Computed values

double perovskite strontium iron molybdenum oxide (I4/m, no. 87) was studied in r²SCAN+U, where its largest atom-resolved magnetic moment equals 3.95 μB, its spontaneous magnetization equals 0.38 T and its magnitude of the spin polarization at the Fermi level equals 100 %. Experimentally, Sr2FeMoO6 (I4/m) has a saturation magnetisation of 0.339 T (tetragonal double perovskite, low temperature).